Relaxed structures from a DFT study of interstitial O at the threading edge (a-type) dislocation in GaN (P63mc)

They can include metastable forms and reference structures, such as a clean host or a free molecule. Learned potentials proposed many of the starting structures, and made any amorphous part.

The defect in the dipole's cell (Ga340N340O, charge -1, net moment 1 μB), relaxed in r2SCAN:
681
Lattice="27.1075 0 -0.0001 1.6682 27.6389 -0.0003 0 0 10.3674" pbc="T T T"
Ga 22.816 0.19 0
Ga 26.237 0.374 0.003
Ga 2.534 0.551 0
Ga 5.929 0.7 -0.001
Ga 1.492 17.197 -0.001
Ga 4.541 17.35 -0.001
Ga 23.87 19.615 0.023
Ga 26.934 19.907 0.011
Ga 2.917 20.06 0.001
Ga 6.052 20.153 -0.001
Ga 28.243 22.714 0.004
Ga 4.376 22.846 -0.001
Ga 22.812 25.025 0.007
Ga 26.317 25.303 0.014
Ga 2.593 25.458 0
Ga 25.179 22.664 0.088
N 21.254 19.408 1.838
N 18.03 8.422 1.945
N 21.159 8.365 1.945
N 24.296 8.405 1.945
N 27.406 8.542 1.945
N 14.94 8.571 1.944
N 3.326 8.775 1.937
N 11.924 8.789 1.935
N 6.148 9.175 1.889
N 9.107 9.183 1.887
N 19.633 11.166 1.935
N 22.701 11.15 1.935
N 16.602 11.319 1.938
N 25.753 11.265 1.937
N 1.636 11.507 1.937
N 13.613 11.536 1.937
N 4.574 11.805 1.923
N 10.681 11.819 1.922
N 7.628 11.931 1.917
N 21.167 13.897 1.92
N 24.203 13.969 1.925
N 18.167 14.058 1.928
N 15.192 14.294 1.936
N 27.165 14.254 1.935
N 3.039 14.494 1.934
N 12.217 14.521 1.933
N 6.086 14.64 1.932
N 9.172 14.648 1.932
N 22.675 16.593 1.895
N 19.709 16.762 1.909
N 25.583 17.007 1.932
N 16.765 17.051 1.932
N 1.486 17.211 1.938
N 13.77 17.253 1.937
N 4.537 17.36 1.939
N 7.63 17.418 1.939
N 10.721 17.381 1.939
N 23.871 19.746 1.922
N 18.418 19.792 1.926
N 26.943 19.915 1.94
N 15.406 19.979 1.936
N 2.923 20.064 1.942
N 12.325 20.107 1.942
N 6.055 20.154 1.945
N 9.199 20.168 1.945
N 20.776 22.331 1.914
N 25.041 22.543 1.898
N 17.386 22.596 1.942
N 28.243 22.694 1.949
N 14.106 22.774 1.949
N 19.462 0.136 1.965
N 22.812 0.162 1.967
N 16.08 0.275 1.961
N 26.237 0.342 1.963
N 2.536 0.52 1.963
N 12.679 0.483 1.962
N 5.931 0.681 1.968
N 9.289 0.669 1.968
N 17.83 2.905 1.96
N 21.138 2.865 1.959
N 24.464 2.92 1.961
N 14.477 3.049 1.961
N 0.741 3.074 1.962
N 4.158 3.269 1.967
N 11.072 3.259 1.966
N 7.617 3.458 1.98
N 19.522 5.612 1.954
N 22.776 5.61 1.955
N 16.261 5.696 1.956
N 26.055 5.691 1.957
N 2.279 5.859 1.962
N 12.954 5.863 1.961
N 5.696 6.136 1.973
N 9.546 6.141 1.972
N 4.384 22.834 1.951
N 7.624 22.897 1.952
N 10.861 22.877 1.952
N 22.803 24.992 1.979
N 19.348 25.129 1.963
N 26.31 25.26 1.969
N 2.6 25.43 1.958
N 15.933 25.359 1.957
N 12.579 25.538 1.959
N 5.95 25.571 1.959
N 9.265 25.613 1.96
Ga 22.682 18.364 2.54
Ga 22.164 20.994 2.543
Ga 19.479 1.99 2.588
Ga 22.806 2.01 2.59
Ga 16.125 2.119 2.588
Ga 26.188 2.169 2.593
Ga 12.734 2.323 2.592
Ga 2.486 2.353 2.595
Ga 5.914 2.535 2.597
Ga 9.314 2.527 2.596
Ga 17.874 4.749 2.588
Ga 21.148 4.707 2.589
Ga 24.431 4.76 2.59
Ga 0.651 4.904 2.592
Ga 14.568 4.887 2.589
Ga 4.044 5.101 2.597
Ga 11.189 5.096 2.594
Ga 7.616 5.32 2.634
Ga 22.739 7.449 2.59
Ga 16.435 7.535 2.591
Ga 19.577 7.452 2.59
Ga 25.896 7.528 2.592
Ga 1.905 7.679 2.593
Ga 13.34 7.687 2.592
Ga 4.921 7.896 2.593
Ga 10.331 7.901 2.592
Ga 21.164 10.2 2.589
Ga 24.259 10.24 2.59
Ga 18.076 10.259 2.59
Ga 15.039 10.414 2.589
Ga 27.321 10.38 2.591
Ga 3.208 10.616 2.588
Ga 12.047 10.63 2.587
Ga 6.128 10.966 2.587
Ga 9.129 10.972 2.587
Ga 19.629 12.991 2.585
Ga 22.704 12.975 2.584
Ga 25.758 13.097 2.587
Ga 16.615 13.158 2.585
Ga 1.622 13.355 2.586
Ga 13.635 13.381 2.586
Ga 4.597 13.617 2.59
Ga 10.663 13.631 2.589
Ga 7.63 13.729 2.589
Ga 21.153 15.702 2.576
Ga 24.238 15.784 2.58
Ga 18.163 15.888 2.578
Ga 15.207 16.141 2.584
Ga 27.153 16.108 2.584
Ga 3.047 16.322 2.59
Ga 12.212 16.348 2.588
Ga 6.094 16.458 2.59
Ga 9.166 16.467 2.59
Ga 19.754 18.58 2.565
Ga 16.852 18.897 2.583
Ga 25.47 18.888 2.595
Ga 1.414 19.046 2.591
Ga 13.831 19.089 2.586
Ga 4.506 19.189 2.589
Ga 7.628 19.246 2.589
Ga 10.746 19.211 2.588
Ga 18.958 21.575 2.565
Ga 26.622 21.728 2.596
Ga 15.688 21.799 2.574
Ga 2.784 21.893 2.587
Ga 12.453 21.937 2.583
Ga 6.015 21.985 2.587
Ga 9.234 22 2.587
Ga 21.032 24.158 2.579
Ga 24.62 24.239 2.602
Ga 17.578 24.418 2.58
Ga 28.048 24.51 2.585
Ga 14.213 24.606 2.584
Ga 4.302 24.663 2.587
Ga 7.613 24.732 2.588
Ga 10.903 24.713 2.587
Ga 22.81 26.87 2.589
Ga 19.411 26.98 2.583
Ga 26.233 27.07 2.597
Ga 16.003 27.194 2.586
Ga 2.536 27.255 2.591
Ga 5.928 27.411 2.591
Ga 12.617 27.38 2.589
Ga 9.274 27.458 2.59
Ga 7.629 8.45 2.717
N 21.593 21.053 4.363
N 21.149 4.723 4.547
N 17.875 4.766 4.547
N 24.431 4.779 4.548
N 0.646 4.927 4.55
N 14.573 4.908 4.549
N 16.442 7.53 4.536
N 19.579 7.452 4.537
N 22.738 7.45 4.538
N 25.89 7.526 4.536
N 1.889 7.669 4.532
N 13.359 7.675 4.531
N 4.889 7.869 4.522
N 10.367 7.874 4.521
N 7.631 8.156 4.51
N 18.071 10.245 4.531
N 21.162 10.19 4.53
N 24.264 10.227 4.531
N 15.031 10.393 4.531
N 27.331 10.359 4.531
N 3.222 10.591 4.527
N 12.039 10.608 4.527
N 6.146 10.921 4.505
N 9.116 10.929 4.504
N 19.622 12.976 4.521
N 22.709 12.957 4.521
N 16.598 13.133 4.525
N 25.778 13.068 4.524
N 1.651 13.317 4.528
N 13.618 13.355 4.529
N 4.618 13.589 4.521
N 10.648 13.605 4.521
N 7.633 13.706 4.518
N 21.16 15.688 4.501
N 24.258 15.75 4.508
N 18.144 15.856 4.514
N 27.201 16.044 4.526
N 15.192 16.113 4.527
N 3.073 16.296 4.529
N 12.2 16.327 4.529
N 6.106 16.441 4.528
N 9.164 16.45 4.528
N 22.733 18.374 4.463
N 19.729 18.53 4.488
N 25.594 18.744 4.522
N 16.845 18.869 4.525
N 1.457 19.02 4.533
N 13.826 19.071 4.533
N 4.525 19.178 4.535
N 7.635 19.238 4.536
N 10.746 19.2 4.535
O 23.863 21.265 4.481
N 18.86 21.597 4.538
N 26.716 21.724 4.543
N 15.66 21.802 4.539
N 2.808 21.898 4.544
N 12.447 21.939 4.542
N 6.023 21.991 4.544
N 9.235 22.004 4.543
N 17.565 24.457 4.55
N 14.208 24.629 4.549
N 10.902 24.73 4.55
N 19.477 2.018 4.554
N 22.81 2.039 4.555
N 16.12 2.153 4.552
N 26.189 2.201 4.554
N 2.488 2.389 4.557
N 12.73 2.357 4.556
N 5.917 2.56 4.567
N 9.312 2.55 4.566
N 4.041 5.128 4.559
N 11.193 5.121 4.558
N 7.619 5.331 4.592
N 21 24.229 4.56
N 24.618 24.316 4.559
N 28.056 24.549 4.55
N 4.307 24.689 4.551
N 7.616 24.751 4.55
N 22.807 26.906 4.562
N 19.4 27.03 4.552
N 26.232 27.106 4.558
N 15.996 27.233 4.552
N 2.541 27.295 4.554
N 5.932 27.44 4.556
N 12.613 27.408 4.555
N 9.274 27.481 4.557
Ga 22.695 16.617 5.15
Ga 19.464 0.161 5.179
Ga 22.818 0.184 5.181
Ga 16.076 0.311 5.179
Ga 26.231 0.364 5.185
Ga 12.676 0.515 5.181
Ga 2.533 0.55 5.184
Ga 5.928 0.701 5.183
Ga 9.288 0.689 5.182
Ga 17.83 2.926 5.178
Ga 21.142 2.882 5.179
Ga 24.466 2.942 5.18
Ga 0.737 3.1 5.182
Ga 14.476 3.076 5.179
Ga 4.156 3.3 5.182
Ga 11.072 3.29 5.179
Ga 7.616 3.466 5.182
Ga 19.525 5.62 5.178
Ga 22.776 5.619 5.178
Ga 16.266 5.704 5.176
Ga 26.051 5.702 5.177
Ga 2.271 5.87 5.174
Ga 12.96 5.873 5.171
Ga 5.696 6.161 5.17
Ga 9.541 6.168 5.168
Ga 18.032 8.416 5.18
Ga 21.159 8.363 5.18
Ga 24.295 8.4 5.18
Ga 27.403 8.53 5.181
Ga 14.945 8.556 5.18
Ga 3.319 8.753 5.18
Ga 11.933 8.766 5.179
Ga 6.18 9.119 5.16
Ga 9.078 9.127 5.159
Ga 22.704 11.142 5.179
Ga 19.63 11.158 5.179
Ga 25.763 11.25 5.181
Ga 16.595 11.302 5.179
Ga 1.65 11.481 5.179
Ga 13.605 11.513 5.177
Ga 4.595 11.777 5.175
Ga 10.663 11.791 5.175
Ga 7.628 11.907 5.174
Ga 21.17 13.893 5.174
Ga 18.156 14.039 5.175
Ga 24.217 13.955 5.177
Ga 27.191 14.217 5.178
Ga 15.18 14.271 5.176
Ga 3.058 14.472 5.179
Ga 12.202 14.499 5.179
Ga 6.094 14.625 5.18
Ga 9.165 14.633 5.179
Ga 19.705 16.739 5.167
Ga 25.631 16.937 5.18
Ga 16.761 17.027 5.173
Ga 1.501 17.19 5.18
Ga 13.763 17.233 5.18
Ga 4.546 17.35 5.182
Ga 7.631 17.41 5.182
Ga 10.716 17.369 5.182
Ga 21.285 19.365 5.166
Ga 24.028 19.596 5.222
Ga 18.44 19.768 5.165
Ga 26.966 19.903 5.177
Ga 15.416 19.965 5.178
Ga 2.931 20.064 5.183
Ga 12.329 20.1 5.181
Ga 6.058 20.154 5.183
Ga 9.201 20.167 5.182
Ga 20.612 22.408 5.196
Ga 24.992 22.491 5.242
Ga 17.344 22.618 5.174
Ga 28.238 22.712 5.183
Ga 4.381 22.847 5.182
Ga 14.097 22.785 5.177
Ga 7.623 22.908 5.182
Ga 10.859 22.886 5.18
Ga 22.82 25.019 5.186
Ga 19.338 25.184 5.178
Ga 26.289 25.258 5.188
Ga 15.93 25.392 5.179
Ga 2.589 25.456 5.182
Ga 5.946 25.592 5.182
Ga 9.263 25.63 5.182
Ga 12.578 25.559 5.18
N 19.461 0.137 7.149
N 16.08 0.276 7.146
N 26.238 0.342 7.147
N 2.537 0.521 7.147
N 12.679 0.483 7.146
N 17.829 2.906 7.143
N 21.138 2.865 7.143
N 24.464 2.92 7.145
N 14.476 3.049 7.145
N 0.741 3.074 7.145
N 11.072 3.259 7.15
N 19.522 5.612 7.138
N 22.776 5.61 7.139
N 16.261 5.696 7.14
N 26.055 5.691 7.141
N 2.279 5.859 7.145
N 12.954 5.863 7.145
N 18.029 8.422 7.129
N 21.159 8.365 7.129
N 24.296 8.404 7.129
N 27.406 8.541 7.128
N 14.94 8.571 7.128
N 3.326 8.774 7.121
N 11.924 8.788 7.119
N 6.148 9.175 7.072
N 9.107 9.183 7.071
N 22.701 11.149 7.119
N 19.633 11.165 7.118
N 16.602 11.319 7.122
N 25.753 11.263 7.12
N 1.637 11.505 7.122
N 13.613 11.535 7.121
N 4.574 11.804 7.106
N 10.681 11.819 7.106
N 7.628 11.931 7.101
N 21.166 13.893 7.103
N 24.204 13.964 7.108
N 18.166 14.057 7.113
N 27.168 14.249 7.122
N 15.192 14.294 7.119
N 3.04 14.493 7.117
N 12.217 14.52 7.117
N 6.087 14.64 7.116
N 9.172 14.648 7.116
N 22.674 16.579 7.062
N 19.709 16.758 7.094
N 25.591 16.994 7.125
N 16.765 17.05 7.115
N 1.487 17.21 7.121
N 13.77 17.253 7.121
N 4.538 17.36 7.123
N 7.63 17.418 7.123
N 10.721 17.381 7.123
N 21.262 19.41 7.066
N 23.884 19.697 7.138
N 18.416 19.79 7.101
N 26.947 19.913 7.117
N 15.405 19.979 7.12
N 2.926 20.064 7.128
N 12.325 20.107 7.126
N 6.056 20.154 7.129
N 9.199 20.168 7.129
N 20.763 22.324 7.148
N 24.992 22.517 7.13
N 17.38 22.596 7.136
N 28.246 22.698 7.136
N 4.385 22.834 7.136
N 14.104 22.774 7.135
N 7.625 22.897 7.137
N 10.86 22.877 7.136
N 19.347 25.131 7.147
N 26.313 25.259 7.148
N 2.6 25.431 7.142
N 15.932 25.359 7.142
N 12.579 25.538 7.143
N 5.95 25.572 7.143
N 9.265 25.613 7.144
N 22.812 0.162 7.15
N 5.931 0.681 7.152
N 9.289 0.669 7.152
N 4.158 3.269 7.151
N 7.617 3.458 7.164
N 5.696 6.135 7.157
N 9.545 6.141 7.156
N 22.805 24.995 7.158
Ga 22.689 18.337 7.727
Ga 19.743 18.574 7.745
Ga 22.193 20.986 7.741
Ga 26.611 21.742 7.727
Ga 19.479 1.99 7.772
Ga 22.806 2.01 7.773
Ga 16.125 2.119 7.773
Ga 26.188 2.169 7.775
Ga 12.734 2.323 7.776
Ga 2.486 2.354 7.778
Ga 5.914 2.535 7.781
Ga 9.314 2.527 7.78
Ga 17.874 4.749 7.772
Ga 21.148 4.707 7.773
Ga 24.431 4.76 7.773
Ga 0.651 4.904 7.775
Ga 14.568 4.887 7.773
Ga 4.044 5.101 7.78
Ga 11.189 5.096 7.778
Ga 7.616 5.32 7.817
Ga 22.739 7.449 7.774
Ga 16.435 7.534 7.774
Ga 19.577 7.452 7.774
Ga 25.896 7.527 7.775
Ga 1.906 7.679 7.777
Ga 13.34 7.687 7.775
Ga 4.921 7.896 7.777
Ga 10.331 7.901 7.776
Ga 21.163 10.199 7.772
Ga 24.259 10.239 7.773
Ga 18.076 10.258 7.773
Ga 15.038 10.414 7.773
Ga 27.321 10.379 7.775
Ga 3.209 10.615 7.772
Ga 12.047 10.63 7.77
Ga 6.129 10.966 7.771
Ga 9.129 10.972 7.77
Ga 19.629 12.989 7.768
Ga 22.704 12.973 7.767
Ga 25.759 13.094 7.771
Ga 16.614 13.158 7.769
Ga 1.624 13.353 7.771
Ga 13.635 13.381 7.769
Ga 4.597 13.617 7.773
Ga 10.663 13.63 7.773
Ga 7.63 13.729 7.773
Ga 21.155 15.697 7.756
Ga 24.235 15.779 7.762
Ga 18.162 15.886 7.764
Ga 15.207 16.14 7.767
Ga 27.159 16.103 7.77
Ga 3.047 16.323 7.773
Ga 12.212 16.348 7.772
Ga 6.095 16.458 7.774
Ga 9.166 16.466 7.774
Ga 16.851 18.897 7.765
Ga 25.482 18.876 7.774
Ga 1.413 19.048 7.77
Ga 13.83 19.088 7.77
Ga 4.507 19.189 7.773
Ga 7.629 19.246 7.773
Ga 10.747 19.211 7.772
Ga 18.95 21.565 7.759
Ga 15.685 21.798 7.764
Ga 2.783 21.894 7.765
Ga 12.453 21.936 7.768
Ga 6.015 21.985 7.771
Ga 9.234 22 7.771
Ga 21.041 24.168 7.766
Ga 24.636 24.238 7.75
Ga 17.579 24.419 7.765
Ga 28.047 24.513 7.761
Ga 14.213 24.606 7.768
Ga 4.302 24.663 7.77
Ga 7.613 24.733 7.772
Ga 10.903 24.713 7.771
Ga 22.811 26.87 7.769
Ga 19.412 26.98 7.77
Ga 26.234 27.07 7.768
Ga 16.003 27.194 7.771
Ga 2.537 27.256 7.774
Ga 5.928 27.411 7.774
Ga 12.617 27.38 7.773
Ga 9.274 27.458 7.774
Ga 7.629 8.45 7.9
N 22.694 18.31 9.639
N 19.477 2.016 9.738
N 22.81 2.042 9.738
N 16.123 2.146 9.736
N 26.19 2.206 9.736
N 2.488 2.39 9.741
N 12.732 2.353 9.74
N 9.313 2.549 9.75
N 21.148 4.724 9.731
N 17.875 4.764 9.731
N 24.431 4.781 9.732
N 0.647 4.929 9.733
N 14.573 4.905 9.733
N 4.041 5.129 9.743
N 11.194 5.12 9.742
N 16.442 7.529 9.719
N 19.579 7.452 9.721
N 22.738 7.451 9.721
N 25.89 7.527 9.72
N 1.889 7.67 9.715
N 13.359 7.674 9.715
N 4.888 7.871 9.706
N 10.367 7.873 9.705
N 7.631 8.156 9.693
N 18.069 10.244 9.714
N 21.162 10.189 9.714
N 24.264 10.228 9.715
N 15.031 10.393 9.715
N 27.331 10.361 9.714
N 3.219 10.595 9.712
N 12.038 10.608 9.711
N 6.145 10.922 9.689
N 9.116 10.929 9.688
N 19.618 12.97 9.704
N 22.708 12.956 9.704
N 16.599 13.135 9.709
N 25.778 13.07 9.708
N 1.642 13.329 9.713
N 13.618 13.356 9.712
N 4.615 13.592 9.705
N 10.648 13.606 9.705
N 7.632 13.707 9.701
N 21.148 15.673 9.683
N 24.253 15.749 9.692
N 18.15 15.864 9.699
N 15.194 16.115 9.711
N 27.173 16.077 9.714
N 3.062 16.302 9.713
N 12.201 16.328 9.713
N 6.102 16.442 9.712
N 9.163 16.451 9.712
N 19.736 18.547 9.663
N 25.502 18.836 9.717
N 16.854 18.872 9.708
N 1.422 19.03 9.718
N 13.83 19.072 9.717
N 4.514 19.179 9.72
N 7.631 19.239 9.72
N 10.746 19.201 9.719
N 22.195 21.054 9.689
N 18.969 21.574 9.724
N 26.674 21.721 9.699
N 15.694 21.8 9.728
N 2.793 21.895 9.726
N 12.457 21.939 9.728
N 6.018 21.99 9.728
N 9.237 22.004 9.728
N 21.039 24.203 9.738
N 24.617 24.338 9.723
N 17.583 24.444 9.733
N 28.053 24.548 9.734
N 14.215 24.625 9.733
N 4.306 24.686 9.734
N 7.616 24.749 9.734
N 10.904 24.729 9.733
N 22.811 26.906 9.746
N 19.409 27.012 9.739
N 26.234 27.122 9.736
N 16.001 27.225 9.736
N 2.541 27.295 9.738
N 5.932 27.439 9.74
N 12.615 27.405 9.739
N 9.275 27.48 9.74
N 5.917 2.56 9.75
N 7.619 5.33 9.776
Ga 6.18 9.12 10.344
Ga 9.078 9.127 10.342
Ga 22.68 16.583 10.35
Ga 21.29 19.401 10.302
Ga 20.816 22.323 10.327
Ga 19.465 0.159 10.363
Ga 16.082 0.301 10.363
Ga 12.68 0.51 10.364
Ga 9.29 0.687 10.366
Ga 17.83 2.924 10.362
Ga 21.141 2.883 10.363
Ga 24.466 2.944 10.364
Ga 0.739 3.103 10.366
Ga 14.478 3.073 10.362
Ga 4.157 3.301 10.365
Ga 11.073 3.289 10.363
Ga 7.617 3.466 10.366
Ga 19.525 5.62 10.362
Ga 22.776 5.62 10.362
Ga 16.266 5.703 10.359
Ga 26.051 5.704 10.361
Ga 2.271 5.872 10.357
Ga 12.961 5.872 10.355
Ga 5.696 6.162 10.354
Ga 9.542 6.167 10.352
Ga 18.031 8.415 10.364
Ga 21.159 8.362 10.363
Ga 24.295 8.401 10.364
Ga 27.403 8.531 10.365
Ga 14.945 8.556 10.364
Ga 3.318 8.756 10.364
Ga 11.933 8.766 10.363
Ga 22.704 11.141 10.363
Ga 19.628 11.155 10.363
Ga 16.595 11.303 10.362
Ga 25.763 11.252 10.365
Ga 1.646 11.488 10.362
Ga 13.604 11.513 10.361
Ga 4.593 11.779 10.359
Ga 10.662 11.791 10.358
Ga 7.628 11.908 10.357
Ga 21.164 13.884 10.359
Ga 18.157 14.043 10.358
Ga 24.217 13.953 10.362
Ga 27.18 14.233 10.361
Ga 15.18 14.272 10.36
Ga 3.055 14.476 10.364
Ga 12.202 14.499 10.363
Ga 6.093 14.626 10.364
Ga 9.165 14.633 10.363
Ga 19.713 16.75 10.351
Ga 16.762 17.029 10.357
Ga 25.594 16.973 10.36
Ga 13.764 17.234 10.364
Ga 7.629 17.41 10.366
Ga 10.716 17.369 10.366
Ga 18.449 19.766 10.359
Ga 15.423 19.964 10.363
Ga 12.332 20.1 10.365
Ga 9.2 20.166 10.366
Ga 17.409 22.602 10.352
Ga 14.116 22.782 10.36
Ga 7.622 22.907 10.365
Ga 10.864 22.885 10.364
Ga 19.36 25.153 10.362
Ga 15.942 25.381 10.362
Ga 5.947 25.591 10.366
Ga 9.264 25.629 10.365
Ga 12.582 25.555 10.364
